Calculated properties

monoclinic Cd₃Zn₂Te₅ (Cm, No. 8) by bond-order (force field) (remark: without LO-TO splitting) → highest Γ-point phonon frequency 233 cm-1
hexagonal Zr₂Co₃Al (P6₃/mmc, No. 194) by PET-OMat-S (machine-learned potential) (remark: without LO-TO splitting) → highest Γ-point phonon frequency 388 cm-1